Computed values

Formula  Case  Method  Remark  Result
amorphous In-Ga oxide (In:Ga = 1:2)  In atom (bonded to 6 O; 3.96 Å from the defect) at interstitial H (charge -1; as H on metal; nearest metals Ga at 1.7 Å, In at 1.9 Å, Ga at 3.0 Å, Ga at 3.3 Å and In at 3.3 Å)  r2SCAN  not checked against measurements; a learned potential made the glass; usually not the lowest form at this charge; without the cell's charged background, about 0.2 eV higher per unit of positive charge; with the core hole its sign may differ  initial-state In 1s core-level binding energy shift relative to the In average in the defect-free film 0.02 eV; initial-state In 1s core-level shift (CLS) from the same atom's binding energy in the pristine structure 0.09 eV
amorphous indium-gallium oxide (3:1 In:Ga)  O atom (bonded to 2 In and 1 Ga; to 3 In and 1 Ga without the defect; 2.85 Å from the defect) at an O vacancy holding one H (charge +1; as H on metal; the missing O was bonded to 3 In and 1 Ga; nearest metals Ga at 1.8 Å, In at 2.2 Å, In at 2.3 Å, In at 2.8 Å and Ga at 3.4 Å)  LAK on r²SCAN geometries  such values missed their lab check; a learned potential made the glass  NQCC C_Q for ¹⁷O 3.64 MHz
Rh self-diffusion along the coincidence interface of Rh(111) with N-terminated wurtzite AlN(000-1)  matched at 4:3 surface cells, rotated by 30°, AlN strained by -0.1% and -0.1%  RPBE  the same calculation in r2SCAN missed its lab check; an idealized interface  energy of formation of a Rh vacancy 0.36 eV
galena (lead sulfide)  Mo$_{\mathrm{i}}$, with the pure elements as reservoirs  r²SCAN+rVV10 with HSE06 band edges  a lower state may be missing; not checked against measurements  formation energy ΔE$_{f}$ with the Fermi level at the center of the bandgap 2.67 eV; thermodynamically stable charge state at E$_{F}$ = E$_{VBM}$ + E$_{g}$/2 4 e
wurtzite gallium nitride  In$_{\mathrm{Ga}}$-B$_{\mathrm{Ga}}$ complex, charge +1, C1 symmetry, local vibrational mode: the highest of 9  r2SCAN  -  harmonic wavenumber ν̃ 972 1/cm; ω$_{harm}$ (defect B: ¹¹B → ¹⁰B) 1004 1/cm; harmonic frequency ω with nitrogen-15 substituted for one nitrogen-14 atom at a distance of 1.51 Å from the defect's boron 966 1/cm
Ge(100)-2×1 with the dangling bond of every dimer atom saturated by one H  etch step (*Ge)2(*GeH)GeH + NF2(g) → (*Ge)2(*GeH)Ge• + NHF2(g) (NF2• taking H), 1.28 nm² cell  r²SCAN+rVV10  not checked against measurements  reactant adsorption energy (negative if bound) -0.16 eV; E(separated products) − E(separated reactants) -0.08 eV; relative energy of the adsorbed product state (separated reactants = 0) -0.36 eV; E$_{des}$ of the gaseous product 0.28 eV
amorphous In-Ga-Zn oxide (In:Ga:Zn = 3:1:1)  In atom (bonded to 5 O at 2.05 to 2.47 Å), defect-free, quenched sample 7  r²SCAN with semicore states  such values missed their lab check, which had only other elements; a learned potential made the glass  QCC C_Q for In-115 -359 MHz
OH-terminated α-cristobalite SiO$_{2}$(101) with 4.9 single Si-OH groups per nm²  band of the rock of CH3 bonded to Si (mixed with the antisymmetric Si-C stretch of CH3 bonded to Si; the 2nd highest in wavenumber of 3 such; 2 modes per cell) at the reacting site before the step O-SiMe3* + [AlMe2(OiPr)]2 → O-Al2Me3(OiPr)2* + SiMe4 (earlier: SiMe3(NMe2) binds at O-H and loses NMe2 as HNMe2), 1.6 nm² cell  r²SCAN+rVV10  -  contribution of the assigned motion to the band 58 %